HfRuGe (Pnma) (+0.5% biaxial strain in the (100) plane) was studied in DFT (PBEsol), where its density of states within about 0.4 eV of the Fermi energy equals 0.451 states/eV per atom, its energy difference ΔE with respect to the unstrained lattice equals 0.859 meV/atom and its mean in-plane stress σ_∥ (positive = tensile) equals 1.813 GPa. PtCoNi2Al4 (Amm2) was studied in PET-OMat-S (machine-learned potential), where its bulk elastic modulus equals 166 GPa.